Computed values

Compound & Space group & Theory & Remark & Highest phonon wavenumber at q = 0 (without LO–TO splitting) [cm-1] \\
\hline
orthorhombic As2 Cs1 Mg3 P1 Zn1 & Pmm2 & PBEsol & without LO-TO splitting & 323 \\